Calculated properties

| Compound | Symmetry | Case | Functional | Remark | Result |
|---|---|---|---|---|---|
| AgHg2InSe4 | I-42m | -3% biaxial strain in the (001) plane, other dimensions held | DFT (r2SCAN) | - | strain energy 18.62 meV/atom; average of the two in-plane principal stresses (tension taken as positive) -3.696 GPa |
| PbCO2Cl | C2/m | +1% biaxial strain in the (010) plane | vdW-DF-C09 | - | strain energy 1.024 meV/atom; average of the two in-plane principal stresses (tension taken as positive) 1.009 GPa |
| BiGaO3 | Cm | +2% biaxial strain in the (001) plane | AM05 | - | strain energy 6.159 meV/atom; average of the two in-plane principal stresses (tension taken as positive) 3.804 GPa |
| Cd₂InKSe₄ | I4̄2m, No. 121 | +3% biaxial strain parallel to (001), zero out-of-plane strain | DFT (PBEsol) | doubtful: it relaxed to a cell whose proportions differ from the given one's by over 8% | strain energy 15.50 meV/atom; average of the two in-plane principal stresses (tension taken as positive) 2.516 GPa |
| body-centered cubic tantalum | - | strained +4.5% in shear between [110] and [001] | LAK | doubtful | strain energy 10.55 meV/atom |
| ilmenite-type calcium stannate | - | -2% equibiaxial strain in (0001) | rigid-ion Morse (force field) | - | strain energy 9.343 meV/atom; average of the two in-plane principal stresses (tension taken as positive) -5.690 GPa |
| hexagonal lanthana | - | strained +3.6% in shear between [0001] and [112̄0] | PET-MAD-S 1.6+D3(BJ) (machine-learned potential) | - | strain energy 3.585 meV/atom; shear stress 2.024 GPa |
| AgCuSe₄SiZn | I4̄, No. 82 | +1% equibiaxial strain in (100) | DFT (LDA) | - | strain energy 1.014 meV/atom; average of the two in-plane principal stresses (tension taken as positive) 0.748 GPa |
| strontium hafnate | Cmcm, No. 63 | -2% equibiaxial strain in (001) | DFT (r2SCAN) | - | strain energy 10.25 meV/atom; average of the two in-plane principal stresses (tension taken as positive) -6.028 GPa |
| Ba₂BiKO₅ | Immm, No. 71 | -2% equibiaxial strain in (010) | DFT (PBEsol) | - | strain energy 8.150 meV/atom; average of the two in-plane principal stresses (tension taken as positive) -3.584 GPa |
| magnesium metasilicate post-perovskite | Cmcm, No. 63 | under uniaxial strain of +2% in the [010] direction | DFT (r2SCAN) | - | strain energy 3.882 meV/atom; σ_uniaxial (tensile > 0) 8.153 GPa |
| CaN₂Zr | R3̄m, No. 166 | +0.5% equibiaxial strain in (0001) | PET-OMat-S (machine-learned potential) | - | strain energy 0.832 meV/atom; average of the two in-plane principal stresses (tension taken as positive) 1.973 GPa |
| AlGa₂Ir₃ | P4/mmm, No. 123 | +0.75% equibiaxial strain in (001) | SevenNet-0 (machine-learned potential) | - | strain energy 0.507 meV/atom; average of the two in-plane principal stresses (tension taken as positive) 0.804 GPa |
| CrF₆GeIn | P3, No. 143 | uniaxial [112̄0] strain of +1.5%, laterally clamped | r2SCAN+rVV10 | doubtful | strain energy 0.819 meV/atom; σ_uniaxial (tensile > 0) 1.087 GPa |
| AlGa₂InSb₄ | I4̄, No. 82 | uniaxial [110] strain of +3%, laterally clamped | DFT (PBEsol) | - | strain energy 7.345 meV/atom; σ_uniaxial (tensile > 0) 2.514 GPa |
| Zn3CdSSe2Te | P1 | +1.6% uniaxial strain along [001], other dimensions held | Stillinger-Weber (force field) | - | strain energy 2.262 meV/atom; σ_uniaxial (tensile > 0) 1.796 GPa |
| CaCrMnP₂ | I4̄m2, No. 119 | -1.5% equibiaxial strain in (100) | DFT (r2SCAN) | doubtful | strain energy 2.990 meV/atom; average of the two in-plane principal stresses (tension taken as positive) -1.880 GPa |
| body-centered tetragonal zinc oxide | - | under uniaxial strain of +0.8% in the [001] direction | rigid-ion Morse (force field) | - | strain energy 0.242 meV/atom; σ_uniaxial (tensile > 0) 0.790 GPa |
| Br₂O₂SmY | Imma, No. 74 | +1% equibiaxial strain in (001) | MACE-MPA-0+D3(BJ) (machine-learned potential) | - | strain energy 1.663 meV/atom; average of the two in-plane principal stresses (tension taken as positive) 1.211 GPa |
| tetragonal PbTiO3 | P4mm | -1% uniaxial strain along [100] | mBEEF | - | strain energy 0.672 meV/atom; σ_uniaxial (tensile > 0) -1.349 GPa |
| AgCu₄Li₅ | Cmmm, No. 65 | under uniaxial strain of -2.25% in the [100] direction | HSE12 | doubtful | strain energy 1.642 meV/atom |
| Mo₂SSe₂Te₃W | Cm, No. 8 | +1.5% equibiaxial strain in (001) | BEEF-vdW | - | strain energy 5.164 meV/atom; average of the two in-plane principal stresses (tension taken as positive) 2.265 GPa |
| SnSi3 | Imm2 | -1.6% uniaxial strain along [001] | r2SCAN+rVV10 | - | strain energy 2.553 meV/atom; σ_uniaxial (tensile > 0) -2.192 GPa |
| Be₄CdTe₅ | I4̄m2, No. 119 | under uniaxial strain of -1.6% in the [001] direction | DFT (PBEsol) | - | strain energy 1.238 meV/atom; σ_uniaxial (tensile > 0) -1.008 GPa |
| ordered Ge₀.₂₅Si₀.₇₅ | R3̄, No. 148 | under uniaxial strain of +0.5% in the [0001] direction | PET-OMAD-S (machine-learned potential) | - | strain energy 0.114 meV/atom; σ_uniaxial (tensile > 0) 0.431 GPa |
| strontium pyrophosphate | C2/m, No. 12 | strained +3.38% in shear between [001] and [010] | MACE-MPA-0 (machine-learned potential) | - | strain energy 1.824 meV/atom; shear stress 1.136 GPa |
| Mg₆O₃SSe₂ | P1, No. 1 | +3% biaxial strain parallel to (100), zero out-of-plane strain | DFT (PBEsol) | - | strain energy 15.76 meV/atom; average of the two in-plane principal stresses (tension taken as positive) 4.603 GPa |
| rock-salt tin(II) telluride | Fm3̄m, No. 225 | -1% equibiaxial strain in (111) | DFT (r2SCAN) | - | strain energy 1.447 meV/atom; average of the two in-plane principal stresses (tension taken as positive) -0.717 GPa |
| Cu2SiS3 | Cmc21 | -3% biaxial strain in the (001) plane | SevenNet-l3i5 (machine-learned potential) | - | strain energy 15.37 meV/atom; average of the two in-plane principal stresses (tension taken as positive) -4.723 GPa |
| magnesium oxide | Fm3̄m, No. 225 | strained +3% in shear between [001] and [110] | DFT (PBEsol) | - | strain energy 3.776 meV/atom; shear stress 4.332 GPa |
| Cu3Au-type Ni₃Pt | - | -1% equibiaxial strain in (110) | MEAM (force field) | - | strain energy 2.764 meV/atom; average of the two in-plane principal stresses (tension taken as positive) -3.732 GPa |
| K2AuBr2Cl2 | Cmmm | -1% biaxial strain in the (001) plane | PET-OMAD-S (machine-learned potential) | - | strain energy 0.639 meV/atom; average of the two in-plane principal stresses (tension taken as positive) -0.346 GPa |